DFT results

Sc4B7C (Pmm2, No. 25), middle pair; HSE06 (remark: doubtful: it includes the strain energy of another functional's geometry); defect–defect interaction energy (negative if attractive) 0.115 eV